LAK on r2SCAN geometries gives an O atom (bonded to 1 In and 3 Ga; 3.65 Å from the defect) at an O vacancy holding one H (charge +1; as H on metal; the missing O was bonded to 3 In and 1 Zn; nearest metals In at 2.1 Å, In at 2.1 Å, In at 2.5 Å, Zn at 2.7 Å and Ga at 3.1 Å) in a-InGaZnO4 (cooling rate 3 K/ps) (remark: such values missed their lab check; a learned potential made the glass) a ¹⁷O QCC (C_Q) of -2.54 MHz.